Computed values

AlTi8S9 (R3m, #160), far pair
functional: MS0
D(E) averaged from about 0.4 eV below to about 0.4 eV above EF: 0.318 states/eV per atom

Nb5Ta3As3P5 (Cm, #8), neutral H_i, 32-atom cell
functional: r2SCAN+SOC
D(E) averaged from about 0.4 eV below to about 0.4 eV above EF: 0.252 states/eV per atom

Ti7C2N5 (R-3m, #166), O_N (site 2 of 3), 6.67% O
functional: MS-B86bl
D(E) averaged from about 0.4 eV below to about 0.4 eV above EF: 0.333 states/eV per atom

Al2InN2As (Cm, #8), P_N (site 1 of 4), 1 in 12
functional: r2SCAN+SOC
D(E) averaged from about 0.4 eV below to about 0.4 eV above EF: 0.041 states/eV per atom

Co2FeMn (I-4m2, #119), Ni_Co (site 2 of 2), 6.25% Ni
functional: r2SCAN meta-GGA
D(E) averaged from about 0.4 eV below to about 0.4 eV above EF: 0.951 states/eV per atom
electron spin polarization in an energy window around EF: -47.55 %
net spin magnetisation per cell: 73.42 μB
maximum atom-resolved spin moment: 3.252 μB

AlHf2N (R-3m, #166), neutral V_Hf, 28-atom cell
functional: r2SCAN+SOC
D(E) averaged from about 0.4 eV below to about 0.4 eV above EF: 0.307 states/eV per atom

Ta2N (P-31m, #162)
functional: optB88-vdW
D(E) averaged from about 0.4 eV below to about 0.4 eV above EF: 0.380 states/eV per atom

Nb6TaTi (Amm2, #38), neutral H_i, 32-atom cell
functional: r2SCAN meta-GGA
D(E) averaged from about 0.4 eV below to about 0.4 eV above EF: 1.302 states/eV per atom

FeCo3N (R-3m)
functional: N12
D(E) averaged from about 0.4 eV below to about 0.4 eV above EF: 1.022 states/eV per atom
electron spin polarization in an energy window around EF: -66.04 %
maximum atom-resolved spin moment: 2.971 μB

Mg4SrBa5 (P4/mmm, #123), Li_Mg (site 1 of 2), 1 in 16
functional: r2SCAN meta-GGA
D(E) averaged from about 0.4 eV below to about 0.4 eV above EF: 1.030 states/eV per atom

RuNiBaGe2 (I-4m2, #119)
functional: optB88-vdW
D(E) averaged from about 0.4 eV below to about 0.4 eV above EF: 0.392 states/eV per atom

Cu2Pd4ScY (Cmmm, #65)
functional: r2SCAN meta-GGA
D(E) averaged from about 0.4 eV below to about 0.4 eV above EF: 0.301 states/eV per atom
excess enthalpy over a mechanical mixture of I4/mmm ScPd2Cu and I4/mmm YPd2Cu: 8.846 meV/atom